{"formula": "glassy HfZrLuOx (Hf:Zr:Lu = 66:20:14)", "xc": "r2SCAN with HSE06's shift", "remark": "a learned potential made the glass", "calculated Tauc gap [eV]": 5.31, "refractive index at 633 nm": 2.102}
{"formula": "glassy Si-Mg-B-O-N (cation ratio Si:Mg:B = 50:45:5, N/(N+O) = 0.44)", "xc": "r2SCAN with HSE06's shift", "remark": "a learned potential made the glass", "calculated Tauc gap [eV]": 4.68, "refractive index at 633 nm": 1.787}
{"formula": "glassy Hf-Al-Sr-O-N (cation ratio Hf:Al:Sr = 78:17:5, N/(N+O) = 0.29)", "xc": "r2SCAN with HSE06's shift", "remark": "a learned potential made the glass", "calculated Tauc gap [eV]": 3.87, "refractive index at 633 nm": 2.232}
{"formula": "glassy AlTiHfOx (Al:Ti:Hf = 40:38:22)", "xc": "r2SCAN with HSE06's shift", "remark": "a learned potential made the glass", "calculated Tauc gap [eV]": 4.28, "refractive index at 633 nm": 2.061}
{"formula": "glassy SiCaAlZnOx (Si:Ca:Al:Zn = 64:24:7:5)", "xc": "r2SCAN with HSE06's shift", "remark": "a learned potential made the glass", "calculated Tauc gap [eV]": 6.08, "refractive index at 633 nm": 1.572}
{"formula": "amorphous La73Si19Hf8 oxide", "xc": "r2SCAN with HSE06's shift", "remark": "a learned potential made the glass", "calculated Tauc gap [eV]": 5.51, "refractive index at 633 nm": 1.974}
{"formula": "glassy Si-Zr-O-N (cation ratio Si:Zr = 95:5, N/(N+O) = 0.71)", "xc": "r2SCAN with HSE06's shift", "remark": "a learned potential made the glass", "calculated Tauc gap [eV]": 3.97, "refractive index at 633 nm": 1.940}
{"formula": "glassy Y-Al-Hf-O-N (cation ratio Y:Al:Hf = 37:36:27, N/(N+O) = 0.15)", "xc": "r2SCAN with HSE06's shift", "remark": "a learned potential made the glass", "calculated Tauc gap [eV]": 4.53, "refractive index at 633 nm": 2.015}
{"formula": "glassy SiBTiOx (Si:B:Ti = 56:32:12)", "xc": "r2SCAN with HSE06's shift", "remark": "a learned potential made the glass", "calculated Tauc gap [eV]": 5.38, "refractive index at 633 nm": 1.528}
{"formula": "glassy AlLiOx (Al:Li = 74:26)", "xc": "r2SCAN with HSE06's shift", "remark": "a learned potential made the glass", "calculated Tauc gap [eV]": 5.51, "refractive index at 633 nm": 1.632}
{"formula": "glassy LaSiHfTaOx (La:Si:Hf:Ta = 61:20:14:5)", "xc": "r2SCAN with HSE06's shift", "remark": "a learned potential made the glass", "calculated Tauc gap [eV]": 5.54, "refractive index at 633 nm": 1.980}
{"formula": "glassy AlHfTaOx (Al:Hf:Ta = 57:37:6)", "xc": "r2SCAN with HSE06's shift", "remark": "a learned potential made the glass", "calculated Tauc gap [eV]": 5.48, "refractive index at 633 nm": 1.872}
{"formula": "glassy Al-Hf-Zr-O-N (cation ratio Al:Hf:Zr = 39:33:28, N/(N+O) = 0.15)", "xc": "r2SCAN with HSE06's shift", "remark": "a learned potential made the glass", "calculated Tauc gap [eV]": 4.32, "refractive index at 633 nm": 2.081}
{"formula": "glassy Ge–Te–Se (35 at.% Ge, 29 at.% Te and 36 at.% Se)", "xc": "r2SCAN with HSE06's shift", "remark": "a learned potential made the glass; this method failed a lab check: Tauc gap, between like materials", "calculated Tauc gap [eV]": 0.915}
{"formula": "amorphous Ge39Te50Se11", "xc": "r2SCAN with HSE06's shift", "remark": "a learned potential made the glass; this method failed a lab check: Tauc gap, between like materials", "calculated Tauc gap [eV]": 0.461}
{"formula": "glassy As–Sb–Te–Se (35 at.% As, 31 at.% Sb, 13 at.% Te and 21 at.% Se)", "xc": "r2SCAN with HSE06's shift", "remark": "a learned potential made the glass; this method failed a lab check: Tauc gap, between like materials", "calculated Tauc gap [eV]": 0.661}
{"formula": "amorphous Ge27As23Se31S19", "xc": "r2SCAN with HSE06's shift", "remark": "a learned potential made the glass; this method failed a lab check: Tauc gap, between like materials", "calculated Tauc gap [eV]": 1.52}
{"formula": "glassy AlSiHfOx (Al:Si:Hf = 64:24:12)", "xc": "r2SCAN with HSE06's shift", "remark": "a learned potential made the glass", "calculated Tauc gap [eV]": 6.12, "refractive index at 633 nm": 1.695}
{"formula": "amorphous Hf81Ta12Al7 oxide", "xc": "r2SCAN with HSE06's shift", "remark": "a learned potential made the glass", "calculated Tauc gap [eV]": 5.07, "refractive index at 633 nm": 2.092}
{"formula": "glassy TaLaOx (Ta:La = 58:42)", "xc": "r2SCAN with HSE06's shift", "remark": "a learned potential made the glass", "calculated Tauc gap [eV]": 4.97, "refractive index at 633 nm": 2.062}
{"formula": "glassy TiGaPbTeOx (Ti:Ga:Pb:Te = 29:21:19:31)", "xc": "r2SCAN with HSE06's shift", "remark": "a learned potential made the glass", "calculated Tauc gap [eV]": 3.81, "refractive index at 633 nm": 2.150}
{"formula": "glassy Hf-La-O-N (cation ratio Hf:La = 58:42, N/(N+O) = 0.09)", "xc": "r2SCAN with HSE06's shift", "remark": "a learned potential made the glass", "calculated Tauc gap [eV]": 4.30, "refractive index at 633 nm": 2.137}
{"formula": "amorphous As26Ge20Se54", "xc": "r2SCAN with HSE06's shift", "remark": "a learned potential made the glass; this method failed a lab check: Tauc gap, between like materials", "calculated Tauc gap [eV]": 1.50}
{"formula": "glassy AlSiOx (Al:Si = 92:8)", "xc": "r2SCAN with HSE06's shift", "remark": "a learned potential made the glass", "calculated Tauc gap [eV]": 5.63, "refractive index at 633 nm": 1.682}
{"formula": "glassy SiAlBZnOx (Si:Al:B:Zn = 32:28:20:20)", "xc": "r2SCAN with HSE06's shift", "remark": "a learned potential made the glass", "calculated Tauc gap [eV]": 4.92, "refractive index at 633 nm": 1.587}
{"formula": "amorphous Ge20In16Se64", "xc": "r2SCAN with HSE06's shift", "remark": "a learned potential made the glass; this method failed a lab check: Tauc gap, between like materials", "calculated Tauc gap [eV]": 1.51}
{"formula": "glassy AlSiKOx (Al:Si:K = 52:37:11)", "xc": "r2SCAN with HSE06's shift", "remark": "a learned potential made the glass", "calculated Tauc gap [eV]": 6.08, "refractive index at 633 nm": 1.544}
{"formula": "amorphous Sb27Ge7Te66", "xc": "r2SCAN with HSE06's shift", "remark": "a learned potential made the glass; this method failed a lab check: Tauc gap, between like materials", "calculated Tauc gap [eV]": 0.561}
{"formula": "glassy Si-Al-B-O-N (cation ratio Si:Al:B = 66:17:17, N/(N+O) = 0.32)", "xc": "r2SCAN with HSE06's shift", "remark": "a learned potential made the glass", "calculated Tauc gap [eV]": 5.67, "refractive index at 633 nm": 1.644}
{"formula": "amorphous Ti50Nb37Ta13 oxide", "xc": "r2SCAN with HSE06's shift", "remark": "a learned potential made the glass", "calculated Tauc gap [eV]": 4.15, "refractive index at 633 nm": 2.249}
{"formula": "glassy NbSiTiOx (Nb:Si:Ti = 40:32:28)", "xc": "r2SCAN with HSE06's shift", "remark": "a learned potential made the glass", "calculated Tauc gap [eV]": 4.34, "refractive index at 633 nm": 1.992}
{"formula": "glassy TaHfOx (Ta:Hf = 65:35)", "xc": "r2SCAN with HSE06's shift", "remark": "a learned potential made the glass", "calculated Tauc gap [eV]": 4.77, "refractive index at 633 nm": 2.081}